According to r²SCAN, ruthenium substituted for tungsten at the (112)[11̄0] symmetrical tilt grain boundary in C11b-structured WSi₂ (substituting on the most compressed W site, one solute atom per 0.82 nm²) (remark: not checked against measurements) has a segregation energy from a substitutional site in bulk WSi2 (negative if bound) of -0.39 eV.